{"formula": "RuTi intermetallic", "sg": "Pm-3m, no. 221", "case": "shear displacement by [001] across the (100) plane", "xc": "PBEsol on r²SCAN geometries", "remark": "not checked against measurements", "unstable stacking fault energy (relaxed only along the normal) [mJ/m²]": 2613}
{"formula": "B1 MgO", "case": "substitutional Ni impurity at the Mg site", "xc": "r²SCAN", "Bader charge of the Ni atom (defect charge +2) [e]": 1.51, "Bader charge of the Ni atom (defect charge +1) [e]": 1.39, "Bader charge of the Ni atom (defect charge 0) [e]": 1.21, "Bader charge of the Ni atom (defect charge -1) [e]": 0.64}
{"formula": "the gas-phase protolysis SiH(CH3)3 + HI → SiI(CH3)3 + H2", "xc": "PW6B95-D3(BJ)//ωB97X-D3(BJ)", "reaction enthalpy at 298 K [kJ/mol]": -88.0}
{"formula": "trigonal NbLiO3", "case": "substitutional Sn impurity at the Nb site, best-case growth conditions for incorporation, μ_Sn = -3.41 eV and μ_Nb = -7.72 eV with the elemental standard states as zero", "xc": "r²SCAN with HSE06 band edges + a polaron self-interaction correction", "remark": "not checked against measurements", "formation energy with Fermi level at valence band top (charge 0) [eV]": 2.01}
{"formula": "Ti(CH3)2 adsorbate on the N/Ti-terminated TiN(100) facet", "xc": "rev-vdW-DF2", "shortest bond from adsorbate Ti to surface N [Å]": 1.88, "shortest bond from adsorbate Ti to surface Ti [Å]": 2.89, "shortest bond from adsorbate C to surface Ti [Å]": 2.42, "Ti-C bond length within the adsorbate [Å]": 2.10, "longest C-H bond length within the adsorbate [Å]": 1.13}
{"formula": "polar orthorhombic (Pca21) Hf0.5Zr0.5O2 with Te on 6.25% of the cation sites", "case": "stress-free, Hf15Zr15Te2O64 SQS supercell, one configuration", "xc": "HSE", "mean static permittivity (at fixed strain)": 23.5, "static permittivity along the long axis a (at fixed strain)": 21.2, "static permittivity along b (at fixed strain)": 25.5, "static permittivity along the polar axis c (at fixed strain)": 23.8}
{"formula": "α-quartz SiO2", "sg": "P3221", "case": "Re on Si's site, net spin 1 μB at charge +2 and 2 μB at charge +1", "xc": "DD-r²SCAN", "mass-weighted displacement ΔQ between the charge states (+2/+1) [amu^½ Å]": 2.48, "largest displacement of an atom between the charge states (+2/+1) [Å]": 0.29}
{"formula": "Ba3Sn2O7 in the Ruddlesden-Popper structure", "case": "sp. gr. I4/mmm, zero external stress, indexed on the ideal Ruddlesden-Popper cell, b ≥ a", "xc": "r²SCAN+rVV10", "lattice constant a [Å]": 4.135, "lattice constant b [Å]": 4.135, "lattice constant c [Å]": 21.506, "volume per formula unit [Å³]": 183.89}